Simulation summary

With RPBE on r²SCAN geometries, we obtain for Ga diffusing by the vacancy mechanism in Mo3Si (trimolybdenum silicide) (Pm-3n) (on Mo's site, paired with a vacancy of Mo) (remark: not checked against measurements; an upper bound; activation energies built on it missed their lab check) a migration energy for three-dimensional diffusion of 2.27 eV and an E_saddle,max (solute hops) − E_min (solute–vacancy pair) of 0.95 eV.

Calculations on a Zn atom (in C2H5Zn; bonded to C, and to 2 Ti of the surface) of the adsorbed product of the step ZnEt2 → ZnEt* + Et* on pristine TiN (100) facet (coverage 0.86 per nm²) with RPBE ΔSCF on r²SCAN+rVV10 geometries (remark: not checked against measurements; the product may have lower forms) yield a work-function-corrected Zn 2p3/2 core-level shift relative to Zn bonded to 2 C in gaseous ZnEt2 (adsorbate-free surface Φ added) of -4.29 eV.

With TASK on r²SCAN geometries, we obtain for AlP (space group F-43m) doped with 3.8×10²⁰ cm⁻³ S occupying 1.56% of the P sublattice (periodic array of neutral dopants, at the undoped r2SCAN lattice, no spin-orbit coupling) (remark: not checked against measurements) a shift of the valence band maximum on doping, referenced to the host atomic cores of -0.022 eV, an unfolded spectral weight of the valence band maximum of 97 %, a percentage contribution of sulfur to the valence band maximum (VBM) of 0.2 %, a shift of the conduction band minimum on doping, referenced to the host atomic cores of -0.045 eV, a fraction of spectral weight preserved at the conduction band edge of 99 % and a S contribution to the conduction band minimum of 1.3 %.

With r²SCAN+rVV10, we obtain for the etch step CF3I(g) → CF3 (on 1 Si) + I (on 1 Si) (CF3I breaking its C-I bond) on buckled-dimer p(2×2) phase of the pristine Si(100) surface (1.18 nm² cell) (remark: not checked against measurements) an activation energy from the adsorbed state of 0.32 eV, a transition state energy E_TS referenced to the free reactants of -0.40 eV and a reverse barrier of 3.02 eV.